## surface step N2H4* + O* → NH2NH* + OH* on an Ru(0001) slab carrying 5.9 preadsorbed O atoms per nm², in-plane cell area 1.02 nm²
r2SCAN+rVV10//rev-vdW-DF2 results
remark: the same calculation in rev-vdW-DF2 missed its lab check on clean surfaces' barriers
activation barrier for the back reaction starting from separately adsorbed products: 0.55 eV
ETS(covered) − ETS(clean), both relative to the gas phase: 0.39 eV

## the reaction MoO2Br2* → MoO2Br* + Br* on Mo(110) precovered with 10.7 O per nm², 1.12 nm² cell
optB88-vdW//rev-vdW-DF2 results
remark: the same calculation in rev-vdW-DF2 missed its lab check on clean surfaces' barriers; the layer rearranges into a higher form than its reference, and a lower one may exist; the layer has a lower arrangement that the search missed; the barrier may be too high, as the path starts above the reactants' lowest state
activation barrier for the back reaction starting from separately adsorbed products: 1.23 eV

## HCl* → Cl* + H* on N-precovered Rh(111) (6.0 N/nm²), in-plane cell area 1.01 nm²
optB88-vdW//rev-vdW-DF2 results
remark: the same calculation in rev-vdW-DF2 missed its lab check on clean surfaces' barriers; the layer rearranges into a lower form than its reference; the layer has a lower arrangement that the search missed
activation barrier for the back reaction starting from separately adsorbed products: 0.64 eV

## the reaction HCl* → Cl* + H* on Si-terminated tetragonal MoSi2(112) precovered with 4.8 Si per nm², 1.24 nm² cell
RPBE//rev-vdW-DF2 results
remark: an adsorbed state may be short-lived
activation barrier for the back reaction starting from separately adsorbed products: 1.69 eV

## decomposition of adsorbed SiH4 to adsorbed SiH3 and adsorbed H on silicon-terminated C54 TiSi2(111) with 8.8 preadsorbed bromine atoms per square nanometer, in-plane cell area 1.36 nm²
rev-vdW-DF2 results
remark: this method missed its lab check on clean surfaces' barriers; the surface itself rearranges; an adsorbed state may be short-lived; the layer has a lower arrangement that the search missed; the barrier may be too high, as the path starts above the reactants' lowest state; counts from the reactant's rearranged layer; the top may be too high, as its layer is in a higher form than the reactant's; the search may have missed a lower arrangement of the layer; may include a further rebuilding of the surface; the layer is metastable
activation barrier for the back reaction starting from separately adsorbed products: 1.07 eV

## reaction HCl* + O* → OH* + Cl* on Ni/Si-terminated NiSi(111) precovered with 10.4 O per nm², in-plane cell area 1.16 nm²
optB88-vdW//rev-vdW-DF2 results
remark: the same calculation in rev-vdW-DF2 missed its lab check on clean surfaces' barriers; the surface itself rearranges; the layer rearranges into a lower form than its reference; an adsorbed state may be short-lived; the layer has a lower arrangement that the search missed; the layer rearranges into a higher form than its reference, and a lower one may exist; the search may have missed a lower arrangement of the layer; may include a further rebuilding of the surface; the top lies below the separated reactants or products
activation barrier for the back reaction starting from separately adsorbed products: 0.37 eV